crystal & system & theory & remark & result \\
\hline
Zn at the Σ7 (0001) twist grain boundary in hcp Ru & 0.75 solute atoms per nm² & DFT-PBEsol & the same calculation in r2SCAN missed its lab check & lowest segregation energy E_seg,min with respect to the most stable solute site in bulk Ru (negative if bound) -0.66 eV \\
N diffusion along the coincidence interface of Ru(0001) with N-terminated WC-type TaN(0001) & matched at 16:13 surface cells, rotated by 13.9°, TaN strained by 2.2% and 2.2% & DFT-r2SCAN & this method missed its lab check; an idealized interface; some host atoms leave their sites in the lowest form & energy change on segregation from the lowest-energy site in bulk Ru (negative if energetically favourable) -0.78 eV \\
P diffusion along the coincidence-site-lattice interface between Ru(0001) and N-terminated TiN(111) & matched at 16:13 surface cells, rotated by 13.9°, TiN strained by 0.3% and 0.3% & DFT-r2SCAN & this method missed its lab check; an idealized interface & energy change on segregation from the lowest-energy site in bulk Ru (negative if energetically favourable) -0.78 eV \\